DFT results

Crystal  Symmetry  Case  Theory  Remark  Vacuum work function [eV]  measured
rhombohedral Sb  No. 166  (0001) surface, 14.7 Å film  LDA  doubtful: the k-mesh, or the interpolation on it, may be too coarse  4.45  Sb (rhombohedral, R-3m): work function = 4.6 eV
hexagonal close-packed Al  -  (101̄0) surface, 9.8 Å film  PBE  -  4.12  Al (phase not stated): work function = 4.28 eV (polycrystal or average over low-index faces)
Sn  -  thin (100)-oriented layer, about 12 Å thick  PBE  -  3.96  -
GeCSi₆  No. 8  (010) surface, 5.6 Å film  PBEsol  -  4.77  -
Al₆Ni  No. 166  (112̄0) surface, 7.0 Å film  PBEsol  -  4.19  -
Mg2Sn2As3  R3m  (11-20) surface, 4.1 Å film  r2SCAN  -  4.81  -
Sc3In2N5  C2/m  (100) surface, 4.6 Å film  r2SCAN  -  5.07  -
ordered Si₀.₅Sn₀.₅  No. 166  (101̄1) surface, 10.7 Å film, hydrogen-capped  PBE  -  3.89  -
PtGe₂  -  thin (100)-oriented layer, about 12 Å thick  LDA  -  4.99  -
CoCu  R-3m  (11-20) surface, 6.2 Å film  PBE+rVV10L  -  4.57  -
B20 MnSi  -  (001) surface, 9.0 Å film  PBEsol  -  4.36  -
orthorhombic Cu₂GeSe₃  -  (010) surface, 11.9 Å film  PBE  -  4.78  -
HfSeTe  No. 8  nanosheet, 2 layers  PBE+D3(BJ)  -  4.81  -
Sn₂NbSe₆  No. 12  nanosheet, 1 layer  LDA  -  5.68  -
RhSi  P21/c  (010) surface, 4.6 Å film  RPBE  -  4.84  -
Pb₄PtRh  No. 67  (110) surface, 7.6 Å film  PBE  -  3.92  -
FeB-type TiSi  No. 62  (010) surface, 9.1 Å film  LDA  -  4.17  -
tetragonal BaNi2As2  I4/mmm  (101) surface, 3.8 Å film  PBEsol  -  4.37  -
VTa₂  No. 69  (001) surface, 6.6 Å film  LDA  -  4.65  -
BiIn₂Te₃  No. 164  (101̄0) surface, 7.7 Å film  PBE  -  3.95  -
PdFe₃  No. 65  (010) surface, 4.2 Å film  PBE  -  4.75  -
YCuAs2  P4/nmm  (100) surface, 5.8 Å film  r2SCAN  -  4.44  -
Ti2CTe2  I4/mmm  sheet, 1 layer  rVV10  -  4.66  -
SnZnCTe  No. 160  (112̄0) surface, 5.6 Å film  LDA  -  4.29  -